Calculated properties

According to ωB97X-D3(BJ), gaseous SiMe(OH)3⁺ (doublet, cation of: trihydroxy(methyl)silane) has a ZPVE of 2.111 eV.